Calculated properties

* cubic ruthenium monosilicide (RuSi) in Pm-3m, He bound to the Ru vacancy, He next to 8 Si and 6 Ru, including the vacancy's formation, He taken from He gas, removed Ru referred to the pure element: RPBE on rescaled r2SCAN geometries (remark: not checked against measurements) energy of solution ΔE_sol (ZPE not included) 3.71 eV, solution energy E_sol with r²SCAN ZPE 3.83 eV
* gaseous Al(SiH3)Cl2, name: dichloro(silyl)aluminium: G0W0@ωB97X-D3(BJ)//ωB97X-D3(BJ) binding energy of occupied level 1 counted down from the HOMO, degenerate levels counted once 10.7 eV
* I-covered Ru(0001) at a coverage of 11.9 I atoms/nm², starting from the clean surface, removal of one surface atom as RuI4(g), 0.76 nm² cell: r2SCAN+rVV10 (remark: not checked against measurements; a rebuilt layer, which a real surface needn't reach; an upper bound) lowest-energy removal cost among the sites examined, any ligands taken off the surface 0.83 eV
* aqueous [Ni(C3H4N2)2(OH)(H2O)3]⁺, octahedral, triplet, ligand bound by 2 ring N, protonated at ring N ×2; ligand, in any protonation state: imidazole: B3LYP-D4/C-PCM with 12 explicit outer waters dav(Ni–N_ring) 2.067 angstrom, average Ni–OH bond length 2.059 angstrom, mean nickel–oxygen distance for inner-sphere water ligands 2.179 angstrom, number of solute–outer water hydrogen bonds with the solute as donor 8, H-bond count with outer waters (solute as acceptor) 4
* tetragonal hafnium silicate (HfSiO4) in I41/amd, titanium–phosphorus defect pair (Ti_{Hf}–P_{Si}), charge -3, spin 1, about C1 symmetry, nucleus: Ti with 7 O at 2.10 to 2.44 Å, part of the defect and with the most spin: r2SCAN on HSE06 geometries (remark: transition-metal guests' couplings missed their lab check; much of the isotropic part may be the PAW potential's error; the orbital term is left out, and may be large; in a test radical the isotropic part was over 25% off the all-electron value) ⁴⁷Ti isotropic hyperfine coupling constant 20.4 MHz
* sinoite (disilicon dinitride oxide), boron–aluminum defect pair (B_{Si}–Al_{Si}), charge +1, spin 3/2, about C1 symmetry, nucleus: Si with 1 O at 1.61 Å and 3 N at 1.69 to 1.78 Å, 1.78 Å from the atom with the most spin: hybrid DFT (HSE06) (remark: the isotropic part lacks core polarization) isotropic part of the ²⁹Si hyperfine tensor 9.82 MHz, anisotropic part b of the silicon-29 hyperfine interaction (where A∥ = a + 2b) -0.12 MHz
* amorphous In-Ga-Zn oxide (In:Ga:Zn = 1:1:2), Ga atom (with a share of the trapped electrons; neighbours O at 1.86, 1.89 and 1.94 Å; nearest metal Ga at 2.48 Å; 1.39 Å from the defect) at an O vacancy with one H 2.1 Å away (charge -1; as H on metal; the missing O was bonded to 2 Ga and 1 Zn; the metals nearest to the vacant site are Ga at 1.4 Å, Ga at 1.4 Å, Zn at 2.1 Å, In at 3.1 Å and Zn at 3.1 Å): r2SCAN ΔSCF (remark: not checked against measurements; a learned potential made the glass; metals trap two of the electrons, and in HSE06 such forms are almost never as stable as charge +1; without the cell's charged background, about 0.2 eV higher per unit of positive charge) gallium 2p core-level binding energy minus its mean value in the film without defects -0.62 eV
* anatase TiO2(001) with a terminal hydroxyl coverage of 4.7 OH/nm², reaction O-Ti(NMe2)3* → O-Ti(NMe2)(NMeCH2)* + HNMe2 (hydrogen transfer between ligands; following O-H* + Ti(NMe2)4 → O-Ti(NMe2)3* + HNMe2; the grafted Ti is bonded to one O of the surface), 1.28 nm² cell: transition-state theory on HSE06-D3(BJ)//r2SCAN+rVV10 (remark: not checked against measurements; the products lie above the transition state; the starting surface has a lower form) log k (base 10, s⁻¹), 100 °C -7.8, log k (base 10, s⁻¹), 200 °C -3.6, log k (base 10, s⁻¹), 300 °C -0.8, log k (base 10, s⁻¹), 400 °C 1.2
* amorphous indium zinc oxide with an atomic In:Zn ratio of 2:1, Zn atom (bonded to 4 O; 3.83 Å from the defect) at interstitial H (charge -1; as H on metal; nearest metals In at 2.0 Å, In at 2.1 Å, In at 2.8 Å, In at 3.0 Å and Zn at 3.0 Å): DFT (r2SCAN) (remark: such values missed their lab check; a learned potential made the glass; usually not the lowest form at this charge; includes a lasting rearrangement of the glass) electric quadrupole interaction constant C_Q(⁶⁷Zn) 23.4 MHz, quadrupole asymmetry parameter η 0.28
* initially bare GaN(10-10), after adsorbing 4.1 Cl per nm², removal of one surface atom as GaCl3(g), 0.99 nm² cell: rev-vdW-DF2//r2SCAN+rVV10 (remark: not checked against measurements; an upper bound) lowest-energy removal cost among the sites examined, any ligands taken off the surface 5.47 eV
* amorphous SiO2 surface with 4.1 OH nm⁻², etch step (*O)2SiF(OH) + HF(g) + NH3(g) → (*O)2SiF2 + H2O(g) + NH3(g) (HF replacing OH, with NH3 as the proton's relay), at a site where one Si atom starts bonded to F at 1.59, O at 1.59, O at 1.61, O at 1.63 Å, 1.45 nm² cell: rev-vdW-DF2//r2SCAN+rVV10 (remark: r2SCAN+rVV10 missed its lab check on barriers; a higher saddle may lie on the way; a lower path may exist; one patch of a glass that a learned potential made; one site of one small amorphous model; the products lie above the transition state; the reference surface relaxed to a lower form; the saddle covers only a later part of the step; the surface is metastable, as it has a lower form) reaction barrier with respect to the adsorbed reactant 0.65 eV, transition-state energy relative to the separated reactants -0.93 eV, overall energy barrier, desorption included (largest energy rise from any state to any later state) 1.38 eV
* surface-bound N,N'-dimethylacetamidinato ligands on Al-terminated Ni2Al3 (10-11), 1.93 nm² cell, Me-amd: N,N'-dimethylacetamidinate: rev-vdW-DF2 (remark: not checked against measurements; a forced packing, past saturation) average formation energy ΔE_form per adsorbed species at 4.1 adsorbates/nm², with gaseous CH4, NH3 and H2 as references 2.96 eV
* a-In–Ga–Zn–O with cation ratio In:Ga:Zn = 1:4:1, Ga atom (bonded to 4 O; 3.04 Å from the defect) at interstitial H (charge +1; as a hydroxyl; nearest metals Ga at 2.4 Å, In at 2.7 Å, Ga at 3.0 Å, Zn at 3.1 Å and Ga at 3.4 Å): LAK on r2SCAN geometries (remark: such values missed their lab check; a learned potential made the glass) ⁷¹Ga quadrupolar coupling constant C_Q -16.2 MHz
* perfect crystal of L12 Al3Sc, pulled normal to (111) at 0 K with the lateral lattice held and no shear, in its smallest cell, which allows no slip, tension positive: DFT (PBEsol) stress along the loading direction at 0% strain 0.0 GPa, stress along the loading direction at 3% strain 5.0 GPa, stress along the loading direction at 6% strain 9.0 GPa, stress along the loading direction at 9% strain 11.8 GPa, stress along the loading direction at 12% strain 13.6 GPa, stress along the loading direction at 15% strain 15.0 GPa
* tetragonal ordered In0.5Al0.5P in P-4m2, indium-site rhodium (Rh_{In}): DD-RSH-CAM zero-phonon transition energy for electron capture by the q = +1 defect 1.74 eV, lattice relaxation energy for electron capture by the +1 charge state 0.19 eV, mean phonon energy of the q → q − 1 electron-capture transition with q = +1 33 meV, lower-bound estimate of the Huang–Rhys parameter S for electron trapping in charge state +1 5.8, classical barrier for nonradiative electron capture in the +1 charge state 3.16 eV, Eem (radiative e⁻ capture, initial charge +1) 1.55 eV
* an extra Ni atom in porous organosilicate glass (SiCOH) with two methyl groups to three Si, mean over cells' lowest sites: r2SCAN+rVV10 on r2SCAN geometries (remark: not checked against measurements; the glass is a bond-switching model) (+/2+) charge transition level above the VBM 1.05 eV, (0/+) charge transition level above the VBM 3.48 eV, (-/0) charge transition level above the VBM 5.23 eV
* OSG network (SiCOH) of composition Si22C22O33H66 with as many CH3 groups as silicon atoms, reaction Si-CH3 + H2S → Si-SH + CH4 of one molecule with one Si-CH3 bond, at one 1.84 Å bond picked as typical, with the attacked Si bonded to O at 1.62, O at 1.63, O at 1.63 and C at 1.84 Å, and the leaving C to 3 H and 1 Si at angles of 111°, 111° and 111° to the bond: transition-state theory on r2SCAN+rVV10 (remark: not checked against measurements; the glass is a bond-switching model; no tunnelling or back reaction) common logarithm of the preexponential factor A in s⁻¹ (T = 25 °C, zero-point contribution included) 12.7, log10(k/s⁻¹) at 400 °C, with the molecule already next to the bond -7.0, log10 per-bond rate (s⁻¹, equilibrated with 1 bar of gas, 400 °C) -12.5, common logarithm of the preexponential factor A in s⁻¹ (T = 400 °C, zero-point contribution included) 12.2, log10(k/s⁻¹) at 900 °C, with the molecule already next to the bond 1.0, log10 per-bond rate (s⁻¹, equilibrated with 1 bar of gas, 900 °C) -4.8
* SiH2OC(CH3)(CHC(CH3)(O)) on Rh(100): rev-vdW-DF2 (remark: some starts fell apart, so it may be short-lived) adsorbate net charge from Bader charge analysis -0.11 e, ΔΦ (after minus before adsorption) at one adsorbate per 1.16 nm² -0.64 eV, highest harmonic vibrational frequency of the adsorbate 3057 cm^-1
* individual Co ad-atom on Co(0001) whose topmost layer has one in four atoms replaced by Sb: RPBE (remark: the adatom is metastable, as it's lower once it enters or rearranges the surface; the added element's arrangement is assumed) shortest distance to an Co atom at the most stable adsorption site 2.31 angstrom, height above the topmost atom of the clean surface at the most stable adsorption site 0.79 angstrom, Bader charge at the preferred adsorption site 0.08 e, absolute Hirshfeld spin moment of the adatom at its most stable site 1.97 μ_B
* reaction Ni(CH2CHCH2)(Cp)* → Ni(Cp)* + CH2CHCH2* on Si-terminated NiSi2(111) precovered with 5.2 CH3 per nm², 1.15 nm² cell: optB88-vdW//rev-vdW-DF2 (remark: the same calculation in rev-vdW-DF2 missed its lab check on clean surfaces' barriers; DFT didn't follow the whole path) energy barrier for the surface reaction from the adsorbed initial state 0.50 eV, ETS relative to the gas-phase reactant -0.40 eV, ΔETS relative to the clean surface (gas-phase reference for both) 1.19 eV
* bixbyite In2O3 in Ia-3, Cd on In's site, charge +1, spin 1, on the In site with 6 O at a mean 2.19 Å, about C2 symmetry, nucleus: In with 6 O at 2.12 to 2.29 Å, 2.29 Å from the atom with the most spin, mean of 2 alike: r2SCAN on HSE06 geometries (remark: a lower, rearranged state exists; the isotropic part lacks core polarization) Fermi contact hyperfine parameter a of ¹¹⁵In -35.6 MHz, anisotropic ¹¹⁵In hyperfine interaction constant b (A∥ = a + 2b) -0.73 MHz
* TiN(111) with NH adsorbed at 100% of the lattice positions that the next N atoms would occupy, O atom (in HO2; bonded to O, and to Ti of the surface) of reacted O3 (split into HO2 (with H from the slab, on Ti) and O (on Ti)), coverage 1.08 per nm²: PBEsol ΔSCF on r2SCAN+rVV10 geometries (remark: not checked against measurements; an idealized termination; other products may be lower) core-level O 1s binding-energy shift (relative to O bonded to 2 O in gaseous O3, after adding the adsorbate-free surface's work function) -13.72 eV
* alpha-Al2O3 in R-3c, Ge on Al's site next to Y on Al's site, charge 0, spin 1/2, about C3 symmetry, nucleus: Y with 6 O at 2.07 to 2.27 Å, part of the defect, 2.98 Å from the atom with the most spin: DD-PBE0 on HSE06 geometries (remark: this charge is never the stable one) ∫(ρ↑ − ρ↓) dV over the atom's Voronoi cell -0.002 electrons
* rupture of the Si–Si bond in SiF3-SiH3 (a cluster representing silicon) on acid hydrolysis with H3O⁺ in aqueous medium, 3 further explicit waters, etchant at 1 mol/L, associative path: r2SCAN-D4/SMD//B3LYP-D4 (remark: this method missed its lab check; the change with temperature is unreliable; probably too high, as the hydronium must stay beside the bond) log10 of the per-bond transition state theory rate in s⁻¹ at 80 °C in 1 M etchant -12.2, log10 of the per-bond transition state theory rate in s⁻¹ at 160 °C in 1 M etchant -9.5